Task: estimate the r2SCAN result for Y4Hf4Zn7Cd (space group I4/mmm, No. 139) (two solute atoms near each other).
Answer: closest separation of the Cd atom pair 3.108 angstrom

Q: What does r2SCAN give for Sc4CdGa11 (space group Ama2, No. 40) (far configuration)?
A: The closest separation of the Cd atom pair is 5.038 angstrom.